Simulation summary

Sc2Ge2Te5 (P3m1) | LDA (remark: doubtful: it includes the strain energy of another functional's geometry) | energy relative to the P-3m1 order with 29% unlike pairs 14.72 meV/atom